## Cd3AsCl2Br (Pm), neutral Cl vacancy (2-fold site), 28-atom cell
DFT (PBEsol) results
net spin moment of the cell: 0.999 μB
largest spin moment on one atom: 0.142 μB

## PuNTe (P4/nmm), neutral N vacancy, 24-atom cell, from the pure elements
rVV10 results
defect formation energy: 1.2 eV

## trigonal Ba<sub>3</sub>ScPb<sub>2</sub>O<sub>9</sub> (P-3m1)
AM05 results
density of states within about 0.4 eV of the Fermi level: 0.676 states/eV per atom

## monoclinic Bi<sub>3</sub>SeS<sub>3</sub> (P2<sub>1</sub>/m), tellurium at the selenium position, on 1 of 4 sublattice sites
HSE06 hybrid DFT results
density of states within about 0.4 eV of the Fermi level: 0.199 states/eV per atom

## trigonal ZrSSe (P3m1)
DD-r²SCANH results
theoretical widest gap near the Fermi level: 1.071 eV
theoretical gap between filled and empty levels: 1.071 eV
experimental value: ZrSSe (P-3m1): band gap = 1.46 eV (single crystal, n-type, approximate)

## orthorhombic Cs<sub>4</sub>Cu<sub>2</sub>SbBi (Amm2), neutral cesium vacancy (16-fold site), 32-atom supercell, elemental reference states
SevenNet-0 (machine-learned potential) results
defect formation energy: 0.6 eV

## hexagonal ScAuIn (P-6m2), (11-20) face, 11.6 Å thick film
DFT-LDA results
density of states within about 0.2 eV of the Fermi level: 0.942 states/eV per atom

## Pt5ZnAs (P4/mmm)
r²SCAN+D3(BJ)+SOC results
density of states within about 0.4 eV of the Fermi level: 0.457 states/eV per atom

## tetragonal TiVAl<sub>2</sub> (P4/mmm), (110) face, 3.8 Å thick film
DFT-LDA results
net moment: 0.1 μB per atom

## trigonal InGaTe (P3m1), (11-20) face, 4.2 Å thick film
HSE12 results
theoretical band gap: 0.8 eV

## ScPtGaAl (Cmc21), (010) surface, 9.7 Å film
optB88-vdW results
remark: doubtful: it includes the strain energy of another functional's geometry
surface energy: 1.6 J/m²

## Pb4Cd2S3Se3 (C2/m), (010) surface, 12.4 Å film
HISS+SOC results
ionization potential: 5.3 eV